First-principles data

With a calculation of effective masses (r2SCAN on HSE06+D3's structure, without spin-orbit coupling), we obtain for Pb3Sb2Se5Br2 (space group P-3m1, trigonal) a hole mass in the lightest direction of 0.53 mₑ, a hole mass in the heaviest direction of 3.84 mₑ, a holes' distance to the next band at their edge of 0.39 eV, an electrons' least distance to the next band, among the states near their edge of 0.43 eV and a holes' least distance to the next band, among the states near their edge of 0.14 eV.

Calculations on Mg2ScSbO6 (space group R3, rhombohedral) with a calculation of effective masses (r2SCAN on HSE06's structure, without spin-orbit coupling) yield a hole mass in the lightest direction of 4.16 mₑ, a hole mass in the heaviest direction of 5.40 mₑ, a holes' distance to the next band at their edge of 0.11 eV, an electrons' least distance to the next band, among the states near their edge of 1.30 eV, a holes' least distance to the next band, among the states near their edge of 0.01 eV and a distance from the electrons' edge to the other spin's of 0.00 eV.

Calculations on NbO2I (space group P2_1/m, monoclinic) with a calculation of effective masses (r2SCAN on HSE06+D3's structure, without spin-orbit coupling) yield a hole mass in the lightest direction of 0.44 mₑ, a hole mass in the heaviest direction of 1.84 mₑ, a holes' distance to the next band at their edge of 0.36 eV, an electrons' least distance to the next band, among the states near their edge of 0.11 eV and a holes' least distance to the next band, among the states near their edge of 0.01 eV.

With a calculation of effective masses (r2SCAN on LDA's structure, without spin-orbit coupling), we obtain for Zn3WN4 (space group P-43m, cubic) a hole mass in the lightest direction of 1.14 mₑ, a hole mass in the heaviest direction of 1.14 mₑ, a density-of-states mass of the holes of 2.58 mₑ, a holes' distance to the next band at their edge of 1.50 eV, a holes' least distance to the next band, among the states near their edge of 0.97 eV and a mean mass of the heavier carrier of 1.14 mₑ.

With a calculation of effective masses (r2SCAN on HSE06's structure, without spin-orbit coupling), we obtain for kyawthuite (BiSbO4) (space group C2/c, monoclinic) a hole mass in the lightest direction of 0.96 mₑ, a hole mass in the heaviest direction of 17.12 mₑ, a holes' distance to the next band at their edge of 0.21 eV, an electrons' least distance to the next band, among the states near their edge of 0.60 eV and a holes' least distance to the next band, among the states near their edge of 0.10 eV.

With a calculation of effective masses (r2SCAN on HSE06's structure, without spin-orbit coupling), we obtain for scheelite-type LaAsO4 a hole mass in the lightest direction of 6.09 mₑ, a hole mass in the heaviest direction of 7.08 mₑ, a holes' distance to the next band at their edge of 0.00 eV, an electrons' least distance to the next band, among the states near their edge of 0.40 eV and a holes' least distance to the next band, among the states near their edge of 0.00 eV.

Calculations on CdTaSbO6 (space group P312, trigonal) with a calculation of effective masses (r2SCAN on HSE06's structure, without spin-orbit coupling) yield a hole mass in the lightest direction of 1.43 mₑ, a hole mass in the heaviest direction of 4.15 mₑ, a holes' distance to the next band at their edge of 0.33 eV, an electrons' least distance to the next band, among the states near their edge of 1.58 eV and a holes' least distance to the next band, among the states near their edge of 0.12 eV.

With a calculation of effective masses (r2SCAN on HSE06's structure, without spin-orbit coupling), we obtain for rhombohedral Ba2BiSbO6 a hole mass in the lightest direction of 0.81 mₑ, a hole mass in the heaviest direction of 0.83 mₑ, a holes' distance to the next band at their edge of 1.18 eV, an electrons' least distance to the next band, among the states near their edge of 2.23 eV, a holes' least distance to the next band, among the states near their edge of 1.09 eV and a distance from the electrons' edge to the other spin's of 0.00 eV.

Calculations on CsCl-type RbH with a calculation of effective masses (r2SCAN on HSE06's structure, without spin-orbit coupling) yield a hole mass in the lightest direction of 0.60 mₑ, a hole mass in the heaviest direction of 0.60 mₑ, a holes' distance to the next band at their edge of 3.00 eV, an electrons' least distance to the next band, among the states near their edge of 2.83 eV and a holes' least distance to the next band, among the states near their edge of 3.00 eV.

With a calculation of effective masses (r2SCAN on HSE06+D3's structure, without spin-orbit coupling), we obtain for BaCuScTe3 (space group Cmcm, orthorhombic) a hole mass in the lightest direction of 0.18 mₑ, a hole mass in the heaviest direction of 0.69 mₑ, a holes' distance to the next band at their edge of 0.13 eV, an electrons' least distance to the next band, among the states near their edge of 0.26 eV, a holes' least distance to the next band, among the states near their edge of 0.07 eV and a mean mass of the heavier carrier in r2SCAN of 0.59 mₑ.

Calculations on SrS3 (space group P-42_1m, tetragonal) with a calculation of effective masses (r2SCAN on HSE06+D3's structure, without spin-orbit coupling) yield a hole mass in the lightest direction of 2.11 mₑ, a hole mass in the heaviest direction of 2.30 mₑ, a holes' distance to the next band at their edge of 0.00 eV, an electrons' least distance to the next band, among the states near their edge of 0.21 eV and a holes' least distance to the next band, among the states near their edge of 0.00 eV.

Calculations on Tl2GeF6 (space group P-3m1, trigonal) with a calculation of effective masses (r2SCAN on HSE06's structure, without spin-orbit coupling) yield a hole mass in the lightest direction of 1.62 mₑ, a hole mass in the heaviest direction of 7.22 mₑ, a holes' distance to the next band at their edge of 0.34 eV, an electrons' least distance to the next band, among the states near their edge of 1.39 eV, a holes' least distance to the next band, among the states near their edge of 0.00 eV and a mean mass of the heavier carrier in r2SCAN of 2.18 mₑ.